Computed values

We ran ωB97X-D3(BJ) on the transition state of the gas-phase addition Nb((CH3)3CN)(N(CH3)2)3 + SiH4 → Nb((CH3)3CNH)(N(CH3)2)3(SiH3) (singlet path) and found that its modulus of the imaginary frequency ω‡ is 1471 cm-1, its length of the additional Nb-H bond between the two reactants is 1.91 Å, its Mayer bond order of the additional Nb–H bond between the two reactants is 0.25 and its net Hirshfeld charge on the first reactant moiety is 0.14 e.

We ran r2SCAN+rVV10 on the (100) surface of polar orthorhombic (Pmn21) HfO2 (bare, lowest termination found) (remark: not checked against measurements) and found that its surface energy is 2.21 J/m².

When the electron-induced heterolytic cleavage CClBr → CCl⁺ + Br⁻ in the gas phase is calculated with ωB97M-V//ωB97X-D3(BJ) (remark: not checked against measurements), the thermochemical reaction threshold ΔE(0 K) is 8.12 eV.

When an O atom (bonded to 1 In, 1 Ga and 1 Zn at 1.81 to 2.20 Å) in amorphous InGaZnO4 quenched at 3 K/ps (defect-free, quenched sample 1) is calculated with r2SCAN with semicore states (remark: such values missed their lab check; a learned potential made the glass; the sign means little, as η is near 1), the oxygen-17 quadrupolar coupling C_Q is 4.56 MHz.

When a shorted capacitor of tetragonal (P4mm) BaTiO3 (001) between Ir(001) electrodes (17 cation planes thick, ending in BaO, fcc Ir strained to fit the film, abrupt single-domain model) is calculated with RPBE on r2SCAN+rVV10 geometries (remark: not checked against measurements; carriers spilled into the film in r2SCAN+rVV10, so barriers and fields reflect a pinned band edge, not the interface), the E⊥ in the film (normal to the film plane, negative if opposing P) is 2.8 MV/cm.

We ran GGA-PBEsol on perovskite SrTiO3 with 1 Ce for Ti in 4 formula units (stress-free, space group P1, pseudocubic axes a ≤ b ≤ c, single domain at 0 K and fixed strain) (remark: the same calculation in r2SCAN+rVV10 missed its lab check; the cell is polar, so this may be a frozen ferroelectric's response; omits the quantum motion that keeps real SrTiO3 non-polar) and found that its mean zero-frequency dielectric permittivity ε(0) is 43.6, its static relative permittivity along the a axis is 48.8, its static relative permittivity along the b axis is 50.5 and its εc(0) is 31.3.

We ran r2SCAN+rVV10 on the reaction Al(CH3)3(g) → Al(CH3)2* + CH3* (dissociative adsorption) at two neighbouring top atoms (bare Si and bare Si) on otherwise H-covered 4H-SiC(0001) (0.98 nm² cell) (remark: not checked against measurements; its electronic state is in doubt) and found that its E_ads before reaction (negative = bound) is -0.47 eV and its reaction energy from separated reactants to product is -3.29 eV.

When a Mg atom (bonded to 6 C, and to 2 N of the surface) of intact adsorbed MgCp2 on a-Si3N4 with 4.3 NH2 sites and 4.3 NH sites per nm² of surface (coverage 0.86 per nm²) is calculated with r2SCAN ΔSCF on r2SCAN+rVV10 geometries (remark: its lab check passed, but had no case like this; one small patch, and a learned potential made the glass; the surface is metastable, as it has a lower form; partly dissociated, with a bond stretched by over 18%; its calibration, in a metal, may not carry over), the Mg 2p3/2 XPS binding energy referred to the vacuum level of the surface before adsorption and calibrated to a single measured peak is 54.24 eV.

When the gas-phase EI fragmentation RuF(NH2) + e⁻ → [Ru(NH2)]⁺ + F + 2e⁻ is calculated with B2GP-PLYP-D3(BJ)//ωB97X-D3(BJ) (remark: not checked against measurements), the thermochemical reaction threshold ΔE(0 K) is 12.24 eV.

When the gas-phase dissociative ionization e⁻ + MoCl(PMe3) → Mo(PMe3)⁺ + Cl + 2 e⁻ is calculated with PBE0-D3(BJ)//ωB97X-D3(BJ) (remark: not checked against measurements), the thermochemical reaction threshold ΔE(0 K) is 9.90 eV.

When a vacuum-separated ZrO2 (100) slab containing 6 cation planes and constructed from the non-centrosymmetric orthorhombic structure (space group Pca2_1) (polar axis c, 1×2 cell, bare, doped with 1 Ge for Zr per 51 Å² cell, dopants in the second cation layer) is calculated with r2SCAN+rVV10 (remark: not checked against measurements; includes the doped film's leaving its phase), the energy to incorporate germanium from rutile-structured GeO2 while expelling monoclinic ZrO2 is -0.241 eV per Ge and the ΔE_vac(doped) − ΔE_vac(undoped) with ΔE_vac taken as dopant-side face minus far face is -0.05 eV.

When an O atom (bonded to 3 In; to 4 In without the defect; 1.82 Å from the defect) at interstitial H (charge -1; as a hydroxyl; nearest metals In at 2.6 Å, In at 2.7 Å, In at 2.8 Å, In at 2.9 Å and In at 3.0 Å) in amorphous In2O3 is calculated with HSE06 on r2SCAN geometries (remark: such values missed their lab check; a learned potential made the glass; metals trap two of the electrons, and in HSE06 such forms are almost never as stable as charge +1; includes a lasting rearrangement of the glass), the oxygen-17 quadrupolar coupling C_Q is -2.76 MHz.

When CH3 adsorbed on Al-terminated θ-CuAl2(001) precovered with 4.1 CH3 per nm² (1.46 nm² cell) is calculated with rev-vdW-DF2 (remark: the surface itself rearranges), the d(C_ads–Al_surf), shortest is 1.98 Å and the C–H bond length in the adsorbate is 1.10 Å.

When an O atom (bonded to 2 Ga and 1 Zn; 2.57 Å from the defect) at an O vacancy holding one H (charge +1; as H on metal; the missing O was bonded to 2 In, 1 Ga and 1 Zn; nearest metals Ga at 1.7 Å, In at 2.1 Å, In at 2.6 Å, Zn at 2.6 Å and Ga at 3.7 Å) in amorphous In-Ga-Zn oxide (In:Ga:Zn = 1:3:2) is calculated with LAK on r2SCAN geometries (remark: such values missed their lab check; a learned potential made the glass), the oxygen-17 quadrupolar coupling C_Q is 4.08 MHz.

When a Ge•(Si₂Ge) dangling bond near the relaxed Si0.5Ge0.5(001)/SiO2 boundary (0.9 Å into the Si0.5Ge0.5 from interface 1, total charge 0, reaction: Ge• + HF → Ge-F + H) is calculated with RPBE (remark: one path at one site in one model; the released atom ends up bonded, not free; the products have a lower arrangement; not checked against measurements), the reverse barrier is 0.83 eV and the total-energy change from initial to final state is 0.32 eV.

When the reaction Ca(Me2amd)2* + 2 H* (on O) → Ca vacancy holding 2 H + Ca(Me2amd)2(g) (Me2amd = N,N'-dimethylacetamidinate) at a top Ca atom (originally bonded to 5 O) on clean (100) surface of CaO (1.37 nm² cell) is calculated with rev-vdW-DF2//r2SCAN+rVV10 (remark: not checked against measurements; a state may be metastable), the E_des of the etch product is 3.44 eV.